[SevenNet-l3i5 (machine-learned potential)] TaNb5Mo6Al4 (C2), +1.2% biaxial strain in the (001) plane: energy relative to the unstrained cell = 5.246 meV/atom, mean in-plane stress, positive in tension = 4.188 GPa